Simulation summary

GGA-PBEsol gives the (100) IrNi surface [No. 141] (3.6 Å film) a calculated band gap of 0.00 eV.
HSE06 hybrid DFT gives the (11-20) surface of Li4SrAs2 [R-3m] (4.4 Å film) a mean distance to the nearest neighbour of 2.540 Å, a distance between the film's outermost nuclei of 2.588 Å and a shortest distance between two atoms of 2.420 Å.
r2SCAN meta-GGA gives cinnabar-type mercury oxide (remark: doubtful: it includes the strain energy of another functional's geometry) a formation energy of -0.40 eV/atom. Experimentally, it has a formation enthalpy of -90.5 kJ/mol (yellow, hexagonal).
GGA-PBEsol predicts that Hf3NbAl2C2 [P3m1] has a lowest optical phonon at the zone centre (negative if imaginary) of 59.40 cm⁻¹.
r²SCAN+D4+SOC gives the (11-20) surface of BaSrNCl [R3m] (3.9 Å film) an electron affinity of 1.15 eV.
r²SCAN+D3(BJ) gives the (0001) Ca3Sn surface [No. 194] (8.3 Å film) a surface energy of 0.83 J/m2.
GGA-PBEsol predicts that LaIr2B2C [No. 139] has a volume of 12.9 Å³/atom.
HSE06 hybrid DFT predicts that the (10-11) Ca4Au2Ge surface [No. 166] (12.9 Å film) (remark: doubtful: it includes the strain energy of another functional's geometry) has a surface energy of 0.69 J/m2.
r²SCAN+rVV10+SOC gives the (110) HfPd2Cu surface [No. 123] (7.1 Å film) (remark: doubtful: it includes the strain energy of another functional's geometry) a surface energy of 1.80 J/m2.
GGA-PBEsol gives S replacing I (site 2 of 2) in K2NaYI6 [No. 146] (1 in 18) a net spin moment of the cell of 1 μB and a largest spin moment on one atom of 0.491 μB.
EAM (force field) gives ZrPt5 [P2/m] a volume of 16.5 Å³/atom.
PET-OMat-S (machine-learned potential) gives Re3Fe3AlGa [No. 69] an elastic Debye temperature of 326.0 K.
r²SCAN-L gives Mo2Sb3 [No. 12] (remark: doubtful: it includes the strain energy of another functional's geometry) a formation energy of 0.02 eV/atom.
DFT-LDA gives a neutral Ba-site vacancy (7-fold site) in Ba2CdSb2 [No. 36] (30-atom cell, from the pure elements) (remark: doubtful: it includes the strain energy of another functional's geometry) a formation energy of 4.70 eV.
r2SCAN meta-GGA gives Co3Si3Ge [Cm] a density of states within about 0.4 eV of the Fermi level of 0.702 states/eV per atom.
WC predicts that ordered InCl0.6I0.4 [No. 12] (remark: doubtful: it includes the strain energy of another functional's geometry) has a formation energy of -0.76 eV/atom.
GGA-PBEsol gives the (100) RuCo2CuAl4 surface [No. 139] (9.8 Å film) a work function of 4.89 eV.
PBEsol+U gives Cd replacing Li (6-fold site) in Li2CrCl4 [No. 15] (1 in 8) (remark: not the ground state) a net spin moment of the cell of 17 μB and a largest spin moment on one atom of 3.999 μB.
HISS predicts that the (110) Co2NiGa3 surface [No. 123] (3.9 Å film) has a work function of 4.57 eV.
r²SCAN+rVV10 gives the (11-20) surface of RbAlPH [P63mc] (9.9 Å film) an electron affinity of 1.69 eV.
HSEsol gives the (100) Ba2MgBi2 surface [No. 36] (7.5 Å film) an ionization potential of 3.62 eV.
BEEF-vdW gives a neutral Ga-on-Au antisite defect (5-fold site) in Ba2Au3InGa4 [No. 115] (30-atom cell) a density of states within about 0.4 eV of the Fermi level of 0.487 states/eV per atom.
GGA-PBEsol gives the (110) NbMo4 surface [No. 87] (15.0 Å film) a work function of 3.95 eV.
HSE06 hybrid DFT predicts that Pt7Ni [No. 225] (remark: doubtful: the cells may be in different spin or electronic states, so their differences needn't come from the stated change) has a density of states within about 0.4 eV of the Fermi level of 0.788 states/eV per atom, a spin polarisation near the Fermi level of -51.87 % and a largest spin moment on one atom of 1.313 μB.
r²SCAN+rVV10 predicts that SbSe2 [No. 166] (remark: doubtful: it includes the strain energy of another functional's geometry) has a formation energy of -0.18 eV/atom.
r2SCAN meta-GGA gives Mn replacing Fe (site 1 of 4) in ScTi3Fe8 [No. 160] (1 in 24) (remark: doubtful) a substitution energy of 0.20 eV.
HSE06 hybrid DFT gives the (100) ordered Sc0.2In0.6Ga0.2N surface [No. 44] (5.2 Å film) (remark: doubtful: it includes the strain energy of another functional's geometry) a surface energy of 1.58 J/m2.
r²SCAN+rVV10 gives a neutral Cl-site vacancy in SrTlSCl [No. 160] (28-atom cell) a net spin moment of the cell of 1 μB and a largest spin moment on one atom of 0.031 μB.
r2SCAN meta-GGA predicts that Ga2GeO5 [No. 58] has a formation energy of -2.00 eV/atom.
HSEsol predicts that the (10-10) Pd6Sb2P surface [No. 189] (6.0 Å film) (remark: doubtful: the k-mesh, or the interpolation on it, may be too coarse) has a work function of 4.65 eV.
r2SCAN meta-GGA gives Pd replacing Au in Hf4Pt3Au [No. 6] (1 in 4) a substitution energy of -0.31 eV.
r2SCAN meta-GGA predicts that Mg2LaPd [No. 63] has a density of states within about 0.4 eV of the Fermi level of 0.548 states/eV per atom, a shear modulus (Hill average) of 24.99 GPa, a Young's modulus (Hill average) of 65.31 GPa, a Poisson's ratio (Hill average) of 0.307, a longitudinal speed of sound in a polycrystal of 4.180 km/s and a transverse speed of sound in a polycrystal of 2.207 km/s.